| formula | space group | functional | result |
|---|---|---|---|
| Ni3Cu2Zn2 | C2/m | r2SCAN | μ_0M_s 0.11 T; DOS spin polarization at E_F -30 % |
| Na2TlMnCl8 | P-1 | r2SCAN+U+rVV10 | μ_0M_s 0.16 T |
| orthorhombic Fe2CoSn3 | Cmmm | r2SCAN | μ_0M_s 0.71 T; DOS spin polarization at E_F -29 % |
| La2CrRh3As4 | P-4m2 | r2SCAN | μ_0M_s 0.19 T; DOS spin polarization at E_F 5 % |
| elpasolite Rb2NaGdF6 | - | r2SCAN | μ_0M_s 0.46 T |
| monoclinic RbNaNpCl5 | C2/c | r2SCAN+U | μ_0M_s 0.17 T |
| tetragonal Sr4MnP4 | P4_2/nmc | r2SCAN+rVV10 | μ_0M_s 0.14 T; DOS spin polarization at E_F 100 % |
| cubic TiWCrMn | F-43m | r2SCAN | μ_0M_s 0.17 T; DOS spin polarization at E_F -73 % |
| orthorhombic La2Mg4FeCu | Amm2 | r2SCAN | μ_0M_s 0.12 T; DOS spin polarization at E_F -29 % |
| orthorhombic RbSr2F6 | Fmmm | r2SCAN | μ_0M_s 0.072 T; DOS spin polarization at E_F -99 % |
| orthorhombic La7GdO12 | I2_12_12_1 | r2SCAN | μ_0M_s 0.23 T |
| K2CoV2O7 | P-421m | r2SCAN+U | μ_0M_s 0.18 T |
| monoclinic CaZnF5 | C2/c | r2SCAN | μ_0M_s 0.12 T; DOS spin polarization at E_F -100 % |
| triclinic (NH4)2Mn(H2P2O7)2·2H2O | P-1 | r2SCAN+U+rVV10 | μ_0M_s 0.16 T |
| cubic Sc12Co6Pd | Im-3 | r2SCAN | μ_0M_s 0.010 T; DOS spin polarization at E_F 47 % |
| rhombohedral SrMn(SO4)2 | R-3 | r2SCAN+U | μ_0M_s 0.40 T |